pristine (111) facet of Al, ordered monolayer of the sulfonic acid C10H5F17O3S (R-SO3H → RSO3* + ½ H2, R = 1H,1H,2H,2H-perfluorodecyl), grafting density 3.63 molecules/nm², 1 per simulation cell; r²SCAN+rVV10 on rev-vdW-DF2 geometries (remark: this kind of calculation missed its lab check; such changes were mostly too negative; a thicker slab binds a little more weakly); change in work function on coating 0.69 eV
bare (-111) surface of the monoclinic polymorph of ZrO₂, ordered monolayer of the thiol C12H23F3S (R-SH → RS* + H*, R = 12,12,12-trifluorododecyl, H* on a surface anion), grafting density 4.51 molecules/nm², 2 per simulation cell; BEEF-vdW on rev-vdW-DF2 geometries (remark: this kind of calculation missed its lab check; such changes were mostly too negative; protons moved, so the layer isn't quite the equation's product); change in work function on coating (the step in the vacuum level, with no band bending) 0.97 eV